Within rev-vdW-DF2, (CH₃)₃CNH₂* → CH₃C(CH₂)(CH₃)NH₂* + H* on Ir(111) with 2.5 nm⁻² of preadsorbed N,N'-dimethylacetamidinate (1.61 nm² cell, Me-amd: N,N'-dimethylacetamidinate) is found to have a C-H bond length in the transition state (breaking bond) of 1.46 Å, an abs(ν_imag) at the TS, rigid slab of 806 1/cm, a q_Bader(ads) at the TS of 0.15 e and a zero-point energy contribution to the forward activation barrier of -0.14 eV.